DFT results

Within scalar-relativistic r2SCAN, an isolated system of one neutral nickel atom and one neutral zirconium atom (spin-polarized (unrestricted), lowest state found) is found to have a net number of unpaired spins (1.4 Å apart) of 2, a net number of unpaired spins (1.5 Å apart) of 2, a net number of unpaired spins (1.6 Å apart) of 2, a net number of unpaired spins (1.8 Å apart) of 2 and a net number of unpaired spins (2 Å apart) of 2.
the precursor complex in the gas-phase ligand metathesis of InF3 with SiH3N(CH3)2 yielding In(N(CH3)2)F2 and SiH3F (calculated as a singlet) was studied in r2SCAN-D4//ωB97X-D3(BJ) (remark: not checked against measurements), where its enthalpy at 298 K relative to the separated reactants equals -138.3 kJ/mol.
W in place of one Ir atom in the top plane of the Ir(100) surface was studied in RPBE on rescaled rev-vdW-DF2 geometries (remark: the same calculation in rev-vdW-DF2 missed its lab check on pure metals; the real surface reconstructs, unlike this one), where its substitution energy (W taken from solid W, Ir returned to solid Ir) equals -0.21 eV and its segregation energy (from the like site 3.8 Å deep, negative if this site is favored) equals 0.72 eV.
Within rev-vdW-DF2, the reaction between surface-bound AlCl and H that leaves Al and HCl adsorbed on the (110) plane of tungsten (remark: this method missed its lab check) is found to have an activation barrier from the separately adsorbed reactants of 2.27 eV.
Within r2SCAN with semicore states, an In atom (bonded to 6 O at 2.07 to 2.27 Å) in amorphous oxide of In and Ga in the atomic ratio 3:1 (defect-free quenched configuration #4) (remark: such values missed their lab check, which had only other elements; a learned potential made the glass) is found to have a quadrupole coupling C_Q of ¹¹⁵In of -226 MHz.
Within r2SCAN ΔSCF on r2SCAN+rVV10 geometries, a C atom (in C5H7O; bonded to 3 H and C; one of 2 alike) of reacted acetylacetone (enol) (split into C5H7O (on Si) and OH (on Si)) on bare Si(100) p(2×2) surface with tilted dimers (surface coverage 0.85 nm⁻²) (remark: not checked against measurements; other products may be lower; less sure, as electrons probably drifted into a level that the hole pulls down) is found to have a core-level C 1s binding-energy shift (relative to C bonded to 3 H and C in gaseous Hacac, 1.49 Å from its heavy neighbour) of -1.04 eV and a final-state (screening) part of the C 1s shift (relative to C bonded to 3 H and C in gaseous Hacac, 1.49 Å from its heavy neighbour) of -2.09 eV.
An ordered alloy with aluminum at a site fraction x = 1/2 on the gallium sublattice of GaN (P63mc, No. 186) (wurtzite, charge-neutral GaAlN2 cell, space group P3m1, Al occupying entire (0001) planes, (10-10)[-12-10] shear with all other stress components relaxed) was studied in r²SCAN, where its strain normal to the plane (at 21% shear strain) equals 2.7 %, its strain normal to the plane (at 24.5% shear strain) equals 3.2 %, its strain normal to the plane (at 28% shear strain) equals 3.7 % and its strain normal to the plane (at 31.5% shear strain) equals 4.1 %.
Within r²SCAN, a Zn atom (bonded to 5 O; 3.69 Å from the defect) at an O vacancy (charge 0; the missing O was bonded to 2 In and 2 Zn; nearest metals In at 1.4 Å, Zn at 2.1 Å, In at 2.7 Å, Zn at 3.2 Å and Zn at 3.3 Å) in amorphous oxide of In and Zn in the atomic ratio 1:3 (remark: not checked against measurements; a learned potential made the glass; includes a lasting rearrangement of the glass; with the core hole its sign may differ) is found to have an initial-state Zn 1s binding-energy shift (relative to its element's mean in the defect-free film) of 0.38 eV and an initial-state Zn 1s binding-energy shift (relative to the same atom without the defect) of 0.13 eV.
the SiCl2⁺ + SiH3O + 2e⁻ channel in electron ionization of gas-phase SiCl2(OSiH3) was studied in B2GP-PLYP-D3(BJ)//ωB97X-D3(BJ) (remark: not checked against measurements), where its thermochemical threshold energy at 0 K equals 13.42 eV.
Within LAK on r2SCAN geometries, a hydroxyl's H at interstitial H (charge +1) in amorphous InGaZnO4 with a low mass density of 5.53 g cm⁻³ (remark: such values missed their lab check, which had only other elements; a learned potential made the glass; some sites aren't minima in HSE06; some sites include a lasting rearrangement of the glass) is found to have a size of the quadrupole coupling C_Q of ²H (mean over the 5 sites where its O is bonded to 2 In and 1 Zn) of 0.245 MHz, a size of the quadrupole coupling C_Q of ²H (mean over the 3 sites where its O is bonded to 3 In) of 0.254 MHz, a size of the quadrupole coupling C_Q of ²H (mean over the 4 sites where its O is bonded to 1 In and 1 Ga) of 0.234 MHz and a size of the quadrupole coupling C_Q of ²H (mean over the 3 sites where its O is bonded to 1 In, 1 Ga and 1 Zn) of 0.236 MHz.
the gas-phase dissociative ionization e⁻ + Mo(NtBu)F → Mo(NtBu) + F⁺ + 2 e⁻ was studied in PBE0-D3(BJ)//ωB97X-D3(BJ) (remark: not checked against measurements; a ground state's spin is unsure), where its thermochemical threshold energy at 0 K equals 23.81 eV.
Within r2SCAN+rVV10, a free-standing (100) film of 6 cation layers cut from antipolar orthorhombic (Pbca) HfO2 (indexed on a 10.0 × 5.2 × 5.0 Å cell, with 2 HCl taken up on each face per 26 Å² cell) (remark: not checked against measurements) is found to have a spacing between cation layers 1 and 2 (counted from the surface, mean of both faces) of 2.287 Å, a spacing between cation layers 2 and 3 (counted from the surface, mean of both faces) of 2.685 Å and a spacing between cation layers 3 and 4 (counted from the surface, mean of both faces) of 2.299 Å.
Within r2SCAN + Boltzmann transport with electron-phonon scattering, hexagonal Ni3N (remark: this method missed its lab check on Hall coefficients for a constant mean free path; so anisotropic that a polycrystal's value can lie far from the mean) is found to have an ordinary weak-field Hall coefficient at 295 K (negative if electron-like) (field along a) of 0.665 ×10⁻¹⁰ m³/C, an ordinary weak-field Hall coefficient at 295 K (negative if electron-like) (field along c) of 5.53 ×10⁻¹⁰ m³/C, an ordinary weak-field Hall coefficient at 295 K (negative if electron-like) (averaged over directions) of 2.29 ×10⁻¹⁰ m³/C and a phonon-limited Hall mobility at 295 K (from the means over directions) of 8.1 cm²/(V s).
the elementary step SiClF3* + * → SiF3* + Cl* on tetragonal MoSi2(112) with Si termination was studied in r2SCAN+rVV10//rev-vdW-DF2 (remark: the same calculation in rev-vdW-DF2 missed its lab check), where its activation barrier from the adsorbed reactant equals 0.68 eV and its energy of the transition state relative to the gas-phase reactant equals 0.37 eV.
Si3Ge in the P-4m2 structure with 2.08% substitution of Si by Bi (7.5×10²⁰ cm⁻³) (ordered alloy, periodic array of neutral dopants, site beside 2 Si and 2 Ge, at the undoped r2SCAN lattice, a competing form, moved to the site beside 4 Si, site symmetry -42m) was studied in r²SCAN (remark: not checked against measurements), where its energy relative to the preferred form with site symmetry mm2 equals 0.14 eV, its mean nearest-neighbor distance of Bi equals 2.632 Å and its displacement of Bi from the lattice site equals 0.00 Å.
TiPdGe (Pnma, No. 62) (at the r2SCAN equilibrium geometry, lattice constants ordered b < a < c) was studied in PBEsol + Boltzmann transport with a constant relaxation time (remark: the same calculation in r2SCAN missed its lab check on Hall coefficients for a constant mean free path), where its ordinary weak-field Hall coefficient at 295 K (negative if electron-like) (field along a) equals -32.9 ×10⁻¹⁰ m³/C, its ordinary weak-field Hall coefficient at 295 K (negative if electron-like) (field along b) equals 53.6 ×10⁻¹⁰ m³/C, its ordinary weak-field Hall coefficient at 295 K (negative if electron-like) (field along c) equals -0.002 ×10⁻¹⁰ m³/C and its ordinary weak-field Hall coefficient at 295 K (negative if electron-like) (averaged over directions) equals 6.90 ×10⁻¹⁰ m³/C.
the dissociation of SiClOC(CH3)(CHC(CH3)(O))* into acac* and SiCl* on Si-terminated NiSi2(111) (acac: acetylacetonate) was studied in optB88-vdW//rev-vdW-DF2 (remark: not checked against measurements), where its reaction energy (each species adsorbed separately) equals 0.75 eV.
A Zn atom (bonded to 4 O; 2.68 Å from the defect) at interstitial H (charge -1; as H on metal; nearest metals In at 1.8 Å, Ga at 2.6 Å, Zn at 2.7 Å, Zn at 2.7 Å and In at 2.7 Å) in amorphous indium gallium zinc oxide with an atomic ratio of In:Ga:Zn = 2:1:1 was studied in HSE06 on r2SCAN geometries (remark: such values missed their lab check; a learned potential made the glass; usually not the lowest form at this charge; includes a lasting rearrangement of the glass), where its quadrupole coupling C_Q of ⁶⁷Zn equals 21.0 MHz.
Within r²SCAN, antimony at the cobalt position in CoSi (P213, No. 198) is found to have a relaxation volume (216-site supercell) of 16.1 Å³, a distance from the defect atom to the nearest Si atom of 2.56 Å, a displacement of the Sb defect atom from the center of its site of 0.06 Å and a Bader charge of the Sb defect atom of 0.19 e.
An In atom (bonded to 5 O at 2.06 to 2.17 Å) in amorphous In2O3 (defect-free quenched configuration #1) was studied in r2SCAN with semicore states (remark: such values missed their lab check, which had only other elements; a learned potential made the glass; the sign means little, as η is near 1), where its quadrupole coupling C_Q of ¹¹⁵In equals 128 MHz.
the reaction In(SiH3)2⁺(g) → In(SiH3)(g) + SiH3⁺(g) was studied in ωB97M-V//ωB97X-D3(BJ) (remark: not checked against measurements), where its dissociation energy at 0 K equals 3.26 eV.
cation-codoped polar orthorhombic HfO2 containing Gd (12.5% of cation sites) and Nb (12.5% of cation sites) (zero external stress, one Hf24Gd4Nb4O64 SQS supercell, one domain, index 1 for the long axis and 3 for the polar axis, pointing along P relative to fluorite) was studied in HSE06 (remark: not checked against measurements), where its elastic constant C44 equals 86 GPa, its elastic constant C55 equals 65 GPa and its elastic constant C66 equals 112 GPa.
the gas-phase dissociative electron attachment e⁻ + MnO2F → MnO2⁻ + F was studied in CCSD(T)//ωB97X-D3(BJ) (remark: not checked against measurements; some of this molecule's thresholds have a large triples correction; a ground state's spin is unsure; spin-contaminated), where its thermochemical threshold energy at 0 K equals 2.35 eV.
the Al(CH3)3/NiAl(110) adsorption system (Al/Ni-terminated, 7.5 CH3/nm² preadsorbed) (surface cell area 0.94 nm²) was studied in rev-vdW-DF2 (remark: this method missed its lab check on clean surfaces; it binds differently on the clean surface), where its change in adsorption energy from the clean surface (positive if weaker) equals 0.32 eV.
The reaction Si-O + H2O → Si-OH + H-O of one molecule with one Si-O bond in H-containing amorphous SiOCN (11 at.% H, simulated as Si40O40N18C10H14) (cleavage of one 1.67 Å bond chosen for a low-lying product, between an attacked Si bonded to 3 O and 1 C and a leaving O bridging 2 Si at an angle of 172°) was studied in rev-vdW-DF2 on r2SCAN+rVV10 geometries (remark: not checked against measurements; the glass is a bond-switching model), where its energy of the molecule beside the bond before it reacts (relative to the free gas and the empty glass) equals -0.58 eV.
Within transition-state theory on optB88-vdW//r2SCAN+rVV10, tricarbonyl(cycloheptatriene)molybdenum adsorbed on clean (111) facet of Pt (lateral cell area 1.07 nm², under 10 Pa of gas) (remark: not checked against measurements; a lower, reacted state exists; crowded by its periodic images; its electronic state is in doubt; the adsorbed molecule has a nearly broken bond) is found to have a log10 of the equilibrium fractional coverage by the intact molecule, ignoring reactions (250 °C) of 0.0.
zinc blende GaN co-doped with 16.7% Ca and 16.7% Ti on the cation sites (fully relaxed, single Ga32Ca8Ti8N48 SQS) was studied in HSE06 on r2SCAN+rVV10 geometries (remark: not checked against measurements), where its energy relative to the wurtzite phase equals 48.0 meV per formula unit.
Within scalar-relativistic r2SCAN, an isolated system of one neutral germanium atom and one neutral silver atom (spin-polarized (unrestricted), lowest state found) is found to have a net number of unpaired spins (0.7 Å apart) of 1, a net number of unpaired spins (0.8 Å apart) of 1, a net number of unpaired spins (0.9 Å apart) of 1, a net number of unpaired spins (1 Å apart) of 3, a net number of unpaired spins (1.1 Å apart) of 3 and a net number of unpaired spins (1.2 Å apart) of 3.
Within r2SCAN+rVV10, wurtzite AlN with Zn on 16.7% of the cation sites and Zr on 16.7% of the cation sites ((0001) film at -2% biaxial strain, one quasi-random Al32Zn8Zr8N48 cell) is found to have a density of 4.343 g/cm³, an effective polar phonon frequency (perpendicular to c) of 595 cm-1 and an effective polar phonon frequency (along c) of 494 cm-1.
Within r2SCAN with HSE06 band edges, carbon at the aluminum position in rhombohedral AlF3 (remark: an unsure finite-size correction; the host's gap may be too narrow; this method missed its lab check) is found to have a transition level above valence band (-1/-2) of 8.11 eV, a transition level below conduction band (-1/-2) of 2.41 eV, a transition level above valence band (-2/-3) of 9.03 eV and a transition level below conduction band (-2/-3) of 1.49 eV.
The fluorine-vacancy pair (F_C–V_C) in 4H-SiC (4H polytype, charge +2, spin 1/2, on the quasi-cubic site of C and the quasi-cubic site of C, about C1 symmetry, nucleus: Si with 3 C at 1.87 to 1.90 Å and 1 Si at 2.65 Å, with the most spin) was studied in HSE06 (remark: the isotropic part lacks core polarization), where its isotropic ²⁹Si hyperfine coupling a equals -248 MHz and its axial ²⁹Si hyperfine coupling b (A∥ = a + 2b) equals -34.2 MHz.
Sb replacing Zr at the I_2 fault, (0001) plane, in Zr (P63/mmc, No. 194) was studied in r²SCAN (remark: not checked against measurements), where its segregation energy (on the site nearest the fault plane, negative if bound) equals -0.466 eV.